{"formula": "Si5C", "sg": "C2/m", "case": "neutral V_{Si} (site 3 of 5), C-rich environment, 24 atoms per supercell", "xc": "GGA-PBEsol", "remark": "doubtful: it includes the strain energy of another functional's geometry", "formation energy E_f [eV]": 2.83}
{"formula": "GaAl5As6", "sg": "P3m1", "case": "neutral As vacancy (site 6 of 6), 36-atom cell, from the pure elements", "xc": "MACE-MPA-0 (machine-learned potential)", "formation energy E_f [eV]": 3.30}
{"formula": "zircon (ZrSiO4)", "case": "(110) surface, 4.7 Å thick", "xc": "GGA-PBE", "computed band gap Eg [eV]": 3.88, "lab value": "bulk ZrSiO4 (body-centred tetragonal, I41/amd): band gap = 6.5 eV (approximate experimental value)"}
{"formula": "ordered In0.75Ga0.25Se0.75S0.25", "sg": "P3m1", "case": "I_{Se} (site 1 of 3), 1/12 substitution", "xc": "PBE+D3", "remark": "doubtful", "total magnetic moment per cell [μB]": 0.101, "highest spin magnetic moment among all atomic sites [μB]": 0.017}
{"formula": "4H-zinc sulfide", "sg": "P6_3mc", "case": "Ga_{Zn} (site 2 of 2), +1.6% biaxial strain in the (0001) plane, 1/16 doping", "xc": "HSEsol", "remark": "doubtful: differences from other cells or methods may come from unequal k-meshes, smearings or other settings", "computed widest band gap in the vicinity of the Fermi level [eV]": 2.280, "lab value": "undoped ZnS (4H, P63mc): band gap = 3.85 eV"}
{"formula": "MnP2GeSe6", "case": "neutral V_{Se} in a sheet, 30 atoms per supercell", "xc": "GGA-PBE", "remark": "doubtful", "E_vac − E_CBM [eV]": 4.59}
{"formula": "AlVTe4", "sg": "P2/m", "case": "sheet, 2 layers", "xc": "LDA", "remark": "doubtful", "net spin moment [μB/atom]": 0.12}
{"formula": "Sn3Si4", "sg": "R3m", "case": "Al_{Si} (site 1 of 8), x_Al = 12.5%", "xc": "vdW-DF-cx", "DOS within ~0.4 eV of EF [states/eV per atom]": 0.216}
{"formula": "ordered In0.5Ga0.5Sb", "sg": "P3m1", "xc": "PET-OMat-S (machine-learned potential)", "formation energy per atom [eV/atom]": -0.10}
{"formula": "Al2InB3Sb6", "sg": "Cm", "xc": "r²SCAN", "computed band gap Eg [eV]": 0.00}
{"formula": "(11-20) RuCuAl4 surface", "sg": "R-3m", "case": "8.2 Å thick", "xc": "GGA-PBEsol", "workfunction [eV]": 4.48}
{"formula": "CoFe", "sg": "Pm-3m", "xc": "PBE+D2", "net spin moment [μB/atom]": 2.25, "lab value": "saturation moment per atom = 2.35 μB (CuZn type, 0 K, ordered state)"}
{"formula": "PbCdSSe", "sg": "R3m", "xc": "GGA-PBEsol", "computed minimum vertical band gap [eV]": 0.846}
{"formula": "Si3C2Ge", "sg": "C2221", "case": "(110) surface, 4.5 Å film", "xc": "PET-OMAD-S (machine-learned potential)", "γ_surf [J m⁻²]": 1.33}
{"formula": "Mn3Ir", "sg": "P63/mmc", "case": "(0001) surface, 6.1 Å film", "xc": "MACE-MPA-0 (machine-learned potential)", "γ_surf [J m⁻²]": 2.28}
{"formula": "zinc iodide (ZnI2)", "sg": "P4_2/nmc", "case": "2D slab, 3-layer", "xc": "HSE06@PBE", "E_vac − E_CBM [eV]": 3.09}
{"formula": "Ti3MoN2", "sg": "Imm2", "xc": "PET-OMat-S (machine-learned potential)", "B0 [GPa]": 179}
{"formula": "MoGeO4", "sg": "Cmmm", "xc": "SevenNet-0 (machine-learned potential)", "remark": "not the ground state; doubtful: it relaxed to a cell whose proportions differ from the given one's by over 8%", "frequency of the lowest Γ-point optical mode (negative values denote imaginary frequencies) [cm-1]": 113.6}
{"formula": "CdSnSb2", "sg": "P3m1", "xc": "GGA-PBEsol", "formation energy per atom [eV/atom]": 0.06}
{"formula": "BiSbSe3", "sg": "R3m", "case": "2D slab, 2-layer", "xc": "PBE+D3(BJ)", "remark": "doubtful", "ionisation energy [eV]": 5.34}
{"formula": "(11-20) Al3P2As surface", "sg": "P3m1", "case": "9.9 Å thick", "xc": "AM05", "ionisation energy [eV]": 5.32}
{"formula": "rock-salt SrSe", "sg": "Fm-3m", "case": "neutral Se interstitial, 32-atom cell, Se-rich", "xc": "PET-OMat-S (machine-learned potential)", "formation energy E_f [eV]": 1.94}
{"formula": "monoclinic indium monoselenide", "case": "2D slab, 4-layer", "xc": "r²SCAN", "ionisation energy [eV]": 5.66}
{"formula": "(010) H-lanthanum borate surface", "case": "5.1 Å thick", "xc": "LDA", "remark": "doubtful: it includes the strain energy of another functional's geometry", "γ_surf [J m⁻²]": 1.23}